Simulation summary

β-silicon carbide, Zn_{Si}, 3C polytype, charge 0, spin 1, about C3v symmetry, nucleus: Zn with 4 C at 1.96 to 2.09 Å, part of the defect, 2.08 Å from the atom with the most spin by PBEsol on HSE06 geometries (remark: the isotropic part lacks core polarization) -> isotropic hyperfine coupling constant of ⁶⁷Zn -15.3 MHz, axial component (A∥ − A_iso)/2 of the ⁶⁷Zn hyperfine tensor -4.98 MHz
N2 adsorbed on Ir(111) precovered with 7.8 Cl per nm², 1.03 nm² cell by optB88-vdW//rev-vdW-DF2 (remark: the same calculation in rev-vdW-DF2 missed its lab check on clean surfaces; the layer rearranges into a higher form than its reference, and a lower one may exist; the search may have missed a lower arrangement of the layer) -> adsorbate binding energy (negative = attractive) -0.28 eV, adsorption energy relative to that on the clean surface (positive = destabilized) 0.32 eV